Computed values

Calculations on C(O)–Cuᵢ in monoclinic hafnium dioxide (P2₁/c) (charge -1, at a 4-fold site of O, C1 symmetry, atom: the defect's C, with 1 Cu and 4 Hf as neighbours) with r2SCAN yield a single-atom spring constant k_max along the stiffest direction with all other atoms clamped of 30.2 eV/Å², an on-site force constant along the intermediate principal axis (all other atoms fixed) of 23.3 eV/Å² and a smallest eigenvalue of the on-site force-constant matrix with all other atoms held fixed of 15.5 eV/Å². With r2SCAN, we obtain for Siᵢ in β-silicon nitride (charge +2, C1 symmetry, atom: the defect's Si, with 4 N as neighbours) a single-atom spring constant k_max along the stiffest direction with all other atoms clamped of 10.0 eV/Å², an on-site force constant along the intermediate principal axis (all other atoms fixed) of 7.11 eV/Å² and a smallest eigenvalue of the on-site force-constant matrix with all other atoms held fixed of 2.05 eV/Å². Calculations on Zr(In)–Oᵢ in bixbyite indium sesquioxide (Ia3̄) (charge +1, C1 symmetry, atom: the defect's O, with 1 O, 1 Zr and 1 In as neighbours) with r2SCAN yield a single-atom spring constant k_max along the stiffest direction with all other atoms clamped of 29.8 eV/Å², an on-site force constant along the intermediate principal axis (all other atoms fixed) of 16.2 eV/Å² and a smallest eigenvalue of the on-site force-constant matrix with all other atoms held fixed of 3.49 eV/Å². With r2SCAN, we obtain for N on O's site in anatase TiO2 (I41/amd) (charge -1, C2v symmetry, atom: the defect's N, with 3 Ti as neighbours) a single-atom spring constant k_max along the stiffest direction with all other atoms clamped of 33.1 eV/Å², an on-site force constant along the intermediate principal axis (all other atoms fixed) of 18.0 eV/Å² and a smallest eigenvalue of the on-site force-constant matrix with all other atoms held fixed of 4.64 eV/Å².